Computed values

* CuAl2-type CrSb2 in I4/mcm, spins alternating (110) planes: revTPSS (remark: doubtful: it includes the strain energy of another functional's geometry) energy relative to the ferromagnetic start -2.39 meV per Cr atom
* spinel cadmium chromium sulfide, spins alternating (001) planes: GGA-PBE (remark: doubtful: it includes the strain energy of another functional's geometry) energy relative to the ferromagnetic start 55.30 meV per Cr atom